When CuGaO₂ [Cmc2₁] (biaxially strained by +0.5% in the (001) plane) is calculated with rev-vdW-DF2, the elastic strain energy is 0.311 meV/atom and the mean biaxial stress (tension positive) is 1.007 GPa.
When TmCo₄Sn₈ [I4/mmm] is calculated with DFT-PBE, the a-axis lattice constant is 9.420 Å and the lattice parameter c is 5.791 Å.
When YAlO3 [Pm-3m] (on the lattice of LaAlO3) is calculated with DFT-r2SCAN, the G_VRH is 119.9 GPa, the isotropic Young's modulus in the Voigt–Reuss–Hill (VRH) scheme is 285.7 GPa, the single-crystal elastic constant C11 is 285.7 GPa, the single-crystal elastic constant C12 is 88.55 GPa and the single-crystal elastic constant C44 is 136.7 GPa.
When WSiC₂ [R3m] (+2.25% uniaxial strain parallel to [0001]) is calculated with DFT-r2SCAN, the computed band gap Eg is 0.00 eV.